First-principles data

Formula  Symmetry  Method  Remark  Result  experiment
Na₂Be(CO₃)₂  P-1, No. 2  r2SCAN+rVV10  -  magnetic moment per atom 0.0 μB/atom  -
BaPt₂Zn₃  P6/mmm, No. 191  r2SCAN meta-GGA  -  volume 20 A^3/atom  -
YMn₂AsN  Cmcm, No. 63  r2SCAN meta-GGA  -  volume 15 A^3/atom  -
Os₃C₄O₄I₈  P-1, No. 2  r2SCAN+rVV10  -  theoretical density 5.57 g cm⁻³; energy of cohesion 4.60 eV atom⁻¹  -
YOs2IrB2  Cmmm  DFT (PBE)  -  compression modulus 254 GPa  -
Tl2SiCl6  P63mc  DD-RSH-CAM with spin-orbit coupling  -  calculated excess of the smallest direct bandgap over the fundamental bandgap at the DD-RSH-CAM level 0.57 eV  -
octasulfur monoxide  Cmc2₁, No. 36  revPBE+D3  -  theoretical density 2.22 g cm⁻³  S8O (Pca21): density = 2.13 g/cm³
Ce₄Ni₃Pt  Pmm2, No. 25  r2SCAN meta-GGA  -  magnetic moment per atom 0.5 μB/atom  -
HfPt₄  P4/mmm, No. 123  r2SCAN meta-GGA  -  formation enthalpy -0.9 eV atom⁻¹  -
BaGa₂Te₄  Cccm, No. 66  r2SCAN meta-GGA  -  theoretical density 5.18 g cm⁻³; decomposition energy (negative if stable) -50 meV atom⁻¹; energy of cohesion 3.35 eV atom⁻¹  -
gamma-pentaniobium trisilicide  -  DFT (PBE)  -  magnetic moment per atom 0.0 μB/atom  -
lead bromide iodide  Pnma, No. 62  HSE06 hybrid DFT  -  calculated minimum direct energy gap 3.66 eV  -
strontium tetrachloroaluminate  C2/c, No. 15  r2SCAN+rVV10  -  magnetic moment per atom 0.0 μB/atom  -
KNiAu3(CN)6  P312  r2SCAN meta-GGA  the magnetic order is undecided  magnetic moment per atom 0.1 μB/atom  -
ZrTaIr₆B₂  Fm-3m, No. 225  r2SCAN meta-GGA  -  largest site-resolved magnetic moment 0.22 μ_B; magnetization 0.03 T; magnitude of the spin polarization at the Fermi level 20 %; FM stabilisation energy against the most favourable competing order 1 meV per magnetic atom  -
Li₂MgFeH₆  P-3m1, No. 164  HSE06 hybrid DFT  -  calculated bandgap 3.5 eV  -
IrSbTe  P2₁3, No. 198  r2SCAN+rVV10  -  theoretical density 11.06 g cm⁻³; decomposition energy (negative if stable) -100 meV atom⁻¹; energy of cohesion 4.78 eV atom⁻¹  density = 11.2 g/cm³ (pyrite type, 298 K, ordered, X-ray density)
CsLuS₂  P6₃/mmc, No. 194  HSE06 hybrid DFT  -  calculated minimum direct energy gap 3.90 eV  -
Gd₂Mo₂O₇  I4₁/a, No. 88  r2SCAN+U  -  modulus of rigidity 89.5 GPa; tensile modulus 233 GPa  -
NaLiCu₂S₂  Pmc2₁, No. 26  r2SCAN meta-GGA  -  formation enthalpy -0.8 eV atom⁻¹  -
MnThI₆  P-31c, No. 163  r2SCAN+U  the magnetic order is undecided  largest site-resolved magnetic moment 4.65 μ_B; magnetization 0.00 T; FM stabilisation energy against the most favourable competing order 0.0 meV per magnetic atom  -
titanium tribromide  P-1, No. 2  DFT (PBE)  -  largest site-resolved magnetic moment 0.82 μ_B; magnetization 0.09 T; magnitude of the spin polarization at the Fermi level 100 %; FM stabilisation energy against the most favourable competing order 0.0 meV per magnetic atom  -
L12 Pt₃In  Pm-3m, No. 221  r2SCAN meta-GGA  -  theoretical density 17.97 g cm⁻³; decomposition energy (negative if stable) -38 meV atom⁻¹; energy of cohesion 5.29 eV atom⁻¹; density of states at the Fermi level 0.78 per eV per atom  density = 18.33 g/cm³ (yixunite, given as specific gravity)
MnTcO₃  Pnma, No. 62  r2SCAN+U+rVV10  -  theoretical density 6.26 g cm⁻³; decomposition energy (negative if stable) -9 meV atom⁻¹  -